Simulation summary

Na2HgOCl2 in Cmcm, no. 63 / r2SCAN+rVV10 shifted to the HSE06 gap / direct-transition absorption onset at α = 1 × 10⁴ cm⁻¹: 4.93 eV / theoretical absorption onset relative to the band gap: 0.37 eV / direct-transition absorption onset at α = 10 × 10⁴ cm⁻¹: 5.70 eV / α at 589 nm (direct transitions only): 0.00 per μm / ideal solar cell efficiency for a 0.5 μm thick absorber with direct absorption only: 0.0 %
Y3AsO7 in Cmcm, no. 63 / r2SCAN shifted to the HSE06 gap / refractive index n along [100] at λ = 589 nm: 1.97 / n (E ∥ b, λ = 589 nm): 1.97 / RI at 589 nm (along c): 1.98
HgMnSe2 in R-3m, no. 166 / r2SCAN+rVV10 / Re εr at 633 nm wavelength: 4.7 / imaginary dielectric function ε2(633 nm): 14
CsNaTiS3 in C2/c / r2SCAN+rVV10 / first-order pressure coefficient of the electronic gap: -49.4 meV/GPa / theoretical volume deformation potential of the band gap aV: 1.69 eV / theoretical V(∂Eg^dir/∂V): 1.69 eV / inverse volume compressibility: 34.2 GPa
LaCu10Ag in Pmmm, no. 47 / r²SCAN / volume-normalised absorption cross-section of a small spherical particle in water over 400–700 nm: 20 μm²/μm³ / volume-normalised absorption cross-section of a small spherical particle in water over 700–1350 nm: 4.0 μm²/μm³
CrSBr in Pmmn, no. 59 / r2SCAN+rVV10 / electron effective mass along b: 0.23 m_e / me* along a: 6.8 m_e / effective mass of electrons along the crystallographic c axis: 33 m_e
VRhSi in Pnma, no. 62 / r²SCAN / V 3d orbital occupancy per atom: 3.9 / barycentre of the filled part of the V 3d band referenced to the Fermi energy: -1.59 eV / Rh 4d orbital occupancy per atom: 8.4 / barycentre of the filled part of the Rh 4d band referenced to the Fermi energy: -3.38 eV / Si 3p orbital occupancy per atom: 2.9 / barycentre of the filled part of the Si 3p band referenced to the Fermi energy: -3.89 eV
GaBi in P4/nmm / r2SCAN+rVV10 / shear modulus of elasticity: 10.1 GPa / Young's modulus: 27.4 GPa / lateral contraction ratio ν: 0.36 / density ρ: 8.37 g/cm^3 / inverse volume compressibility: 27.6 GPa / universal elastic anisotropy (AU): 1.5
NbVGa2 in P4/mmm, no. 123 / r²SCAN / plasma frequency: 4.38 eV / rms Fermi velocity ⟨v_F²⟩^(1/2): 5.12 ×10⁵ m/s / bulk resistivity × electron mean free path: 14.0 ×10⁻¹⁶ Ω m² / smallest intraband plasma frequency: 3.53 eV / ħω_p (max): 5.71 eV / figure of merit ρλ along the optimal transport axis: 8.58 ×10⁻¹⁶ Ω m²
CsSmMnBr6 in P312 / HSE (remark: 4f moments left out) / magnitude of the largest Mn magnetic moment within atomic spheres: 4.57 μ_B
RhPt in Pmmn, no. 59 / r²SCAN / volume-normalised absorption cross-section of a small spherical particle in water over 400–700 nm: 7.8 μm²/μm³ / volume-normalised absorption cross-section of a small spherical particle in water over 700–1350 nm: 1.5 μm²/μm³
CaPtZn2Si in Imm2 / r²SCAN / width of the photon-energy range with hyperbolic dispersion: 0.00 eV / absorptive part ε2 of the interband dielectric function averaged from 800 to 2500 nm: 32
Ca6LaTe8 in Fm-3m, no. 225 / r2SCAN+rVV10 / interband contribution to ε2 at 0.5 eV: 14 / interband contribution to ε2 at 0.75 eV: 3.6 / interband contribution to ε2 at 1 eV: 2.7 / interband contribution to ε2 at 1.25 eV: 0.87 / interband contribution to ε2 at 1.5 eV: 0.15 / interband contribution to ε2 at 2 eV: 0.03
ScZnInGa in Pmmm / r²SCAN / main component Vzz of the EFG tensor at Sc: -0.54 ×10²¹ V/m² / asymmetry parameter of the electric field gradient at Sc: 0.87 / unsigned quadrupole coupling constant (QCC) of Sc: 2.87 MHz / highest-frequency Sc NQR line: 0.565 MHz / main component Vzz of the EFG tensor at Zn: 2.72 ×10²¹ V/m² / asymmetry parameter of the electric field gradient at Zn: 0.37
Y3AuSe2 in Immm, no. 71 / r2SCAN+rVV10 / absorptive part ε2 of the interband dielectric function averaged from 800 to 2500 nm: 14
ZrTiNi2Cu2Al2 in P-4m2, no. 115 / r²SCAN / V/N: 13.7 A^3/atom
BiIn2Te3 in Immm / r2SCAN+rVV10 / unscreened free-carrier plasma energy ħω_p: 4.32 eV / minimum Drude plasma frequency over polarization directions: 3.99 eV / lowest-energy plasmon: 14.48 eV / plasmonic figure of merit −ε′/ε″ at 633 nm: 0.16 / absorptance averaged over the solar spectrum in the opaque limit: 36 % / visible transmittance T_vis at a film thickness of 10 nm: 18 %
ScPt2Au in I-4m2, no. 119 / r²SCAN / Re εr at 633 nm wavelength: 15 / imaginary dielectric function ε2(633 nm): 19
LiYCoF6 in P42nm, no. 102 / r2SCAN+U / magnetic moment on the cobalt atom: 2.65 μ_B
Zr3Ni2Ge4 in C2/m, no. 12 / r²SCAN / colour parameter L*: 77 / CIELAB a*: -1 / color parameter b*: 4 / CIELAB chroma: 4
VFe3Ir12 in P4/mmm / r²SCAN / mean V Bader volume: 8.3 Å^3 / mean Fe Bader volume: 9.0 Å^3 / mean Ir Bader volume: 15.5 Å^3
CaLa3Y2Se6 in C2/m, no. 12 / r2SCAN+rVV10 / spectral position of the reflectivity minimum: 420 nm / dip reflectance: 7 %
CaPbMn2F8 in Cmmm, no. 65 / r2SCAN+U shifted to the HSE06 gap / direct-transition absorption onset at α = 1 × 10⁴ cm⁻¹: 5.47 eV / theoretical absorption onset relative to the band gap: 0.24 eV / direct-transition absorption onset at α = 10 × 10⁴ cm⁻¹: 6.25 eV / α at 589 nm (direct transitions only): 0.00 per μm / ideal solar cell efficiency for a 0.5 μm thick absorber with direct absorption only: 0.0 %
TaFe2B2 in I4/mmm, no. 139 / r²SCAN / interband contribution to ε2 at 3 eV: 15 / interband contribution to ε2 at 5 eV: 10